Q: What does r²SCAN+SOC give for Hf2Pd9Sn [#123]?
A: The near-Fermi-level density of states (DOS, window half-width ≈ 0.4 eV) is 0.163 states/eV per atom.

Q: What does DFT-LDA give for Ir27AuRh4 [#65]?
A: The near-Fermi-level density of states (DOS, window half-width ≈ 0.4 eV) is 1.014 states/eV per atom.

Q: What does OFR2 give for Ca substituting for Sr (5-fold site) in Sr5InGa5 [P-6m2] (1 in 15)?
A: The near-Fermi-level density of states (DOS, window half-width ≈ 0.4 eV) is 0.536 states/eV per atom.

Task: estimate the GGA-PBEsol result for Au incorporated on the Pt sublattice (AuPt) (12-fold site) in Ti5Pt3 [#115] (site fraction 1/12).
Answer: near-Fermi-level density of states (DOS, window half-width ≈ 0.4 eV) 0.915 states/eV per atom

Q: What does GGA-PBEsol give for neutral antisite Nb on the Ni sublattice (NbNi) in Nb3Ni [#223] (32-atom host supercell)?
A: The near-Fermi-level density of states (DOS, window half-width ≈ 0.4 eV) is 1.078 states/eV per atom.

Task: estimate the rev-vdW-DF2 result for W4Sn2TeS7Se4 [#1].
Answer: near-Fermi-level density of states (DOS, window half-width ≈ 0.4 eV) 0.276 states/eV per atom and ΔE_mix vs. Cm W2SnS4Se2 and Cm W2SnTe4Se2 1.487 meV atom⁻¹

Task: estimate the r²SCAN+SOC result for a neutral Y vacancy in Y2Pt3PdGa4 [P-4m2] (30-atom cell).
Answer: near-Fermi-level density of states (DOS, window half-width ≈ 0.4 eV) 0.517 states/eV per atom

Task: estimate the r²SCAN result for Cu incorporated on the Ru sublattice (CuRu) (next to 3 Pt and 9 Ru) in Ru5Pt [#189] (site fraction 1/30).
Answer: near-Fermi-level density of states (DOS, window half-width ≈ 0.4 eV) 0.926 states/eV per atom

Q: What does WC give for lanthanum copper oxide [#64]?
A: The near-Fermi-level density of states (DOS, window half-width ≈ 0.4 eV) is 0.172 states/eV per atom.

Q: What does r²SCAN give for Bi substituting for Pd in B2 PdAl [Pm-3m] (1 in 16)?
A: The near-Fermi-level density of states (DOS, window half-width ≈ 0.4 eV) is 0.275 states/eV per atom.

Task: estimate the HSE result for Y4PtAl3 [#25].
Answer: near-Fermi-level density of states (DOS, window half-width ≈ 0.4 eV) 0.610 states/eV per atom

Q: What does HSE give for Na substituting for V in VIr3 [Pm-3m] (1 in 8)?
A: The near-Fermi-level density of states (DOS, window half-width ≈ 0.4 eV) is 0.388 states/eV per atom.

Task: estimate the HISS result for Y6In2NO [#225].
Answer: near-Fermi-level density of states (DOS, window half-width ≈ 0.4 eV) 0.419 states/eV per atom, modulus of rigidity (Hill average) 67.07 GPa, E_VRH 162.0 GPa, elastic stiffness coefficient c11 178.0 GPa, elastic stiffness coefficient c12 49.37 GPa and elastic stiffness coefficient c44 68.97 GPa

Q: What does r²SCAN+rVV10 give for CaCoSi [#129]?
A: The near-Fermi-level density of states (DOS, window half-width ≈ 0.4 eV) is 0.533 states/eV per atom.

Task: estimate the r²SCAN result for Mg5Ag2Zn [#55].
Answer: near-Fermi-level density of states (DOS, window half-width ≈ 0.4 eV) 0.278 states/eV per atom

Q: What does DFT-LDA give for V6Ga2C [#139] (remark: doubtful: the average over energy may be far from the value at the Fermi level itself, and can even change the other way)?
A: The near-Fermi-level density of states (DOS, window half-width ≈ 0.4 eV) is 0.792 states/eV per atom.

Task: estimate the DFT-LDA result for Au8Ag2InGa [C2/m].
Answer: near-Fermi-level density of states (DOS, window half-width ≈ 0.4 eV) 0.293 states/eV per atom

Task: estimate the r²SCAN result for Si incorporated on the Ga sublattice (SiGa) in Mg9InGa2 [#123] (site fraction 1/8).
Answer: near-Fermi-level density of states (DOS, window half-width ≈ 0.4 eV) 0.371 states/eV per atom

Task: estimate the BEEF-vdW result for Rh substituting for Ge in hexagonal Mn3Ge [P63/mmc] (1 in 6).
Answer: near-Fermi-level density of states (DOS, window half-width ≈ 0.4 eV) 1.058 states/eV per atom, spin polarization around the Fermi energy -23.68 %, total magnetic moment per cell 59.3 μB and largest on-site spin moment 3.322 μB

Task: estimate the GGA-PBEsol result for Mg incorporated on the Ca sublattice (MgCa) in Ca2Rh3Pt [#166] (site fraction 1/8).
Answer: near-Fermi-level density of states (DOS, window half-width ≈ 0.4 eV) 0.831 states/eV per atom

Q: What does WC give for AuIn2 [Fm-3m] (remark: doubtful)?
A: The near-Fermi-level density of states (DOS, window half-width ≈ 0.4 eV) is 0.316 states/eV per atom.

Q: What does HSE give for Ge incorporated on the Si sublattice (GeSi) in Cu7Si [#225] (site fraction 1/4)?
A: The near-Fermi-level density of states (DOS, window half-width ≈ 0.4 eV) is 0.188 states/eV per atom.

Q: What does GGA-PBEsol give for Rh incorporated on the Pt sublattice (RhPt) in PtNi3CuAl3 [#99] (site fraction 1/4)?
A: The near-Fermi-level density of states (DOS, window half-width ≈ 0.4 eV) is 0.438 states/eV per atom.

Task: estimate the optB86b-vdW result for Ta5Si3 [Fmmm].
Answer: near-Fermi-level density of states (DOS, window half-width ≈ 0.4 eV) 0.364 states/eV per atom